At the DFT (PBE) level, TlSe-type KInS2 (I4/mcm) shows a formation energy of -0.9 eV/atom. At the r2SCAN+rVV10 level, copper nickel oxide (CuNi$_4$O$_5$) (C2/m) shows a volume of 9 Å³/atom. According to r2SCAN meta-GGA, magnesium nickel gallium oxide (Mg$_2$Ni$_3$GaO$_8$) (Imm2) has a volume of 10 Å³/atom. At the r2SCAN meta-GGA level, intermetallic Th$_2$CoNi (Amm2) shows a shear modulus of 21 GPa and a Young's modulus of 58 GPa.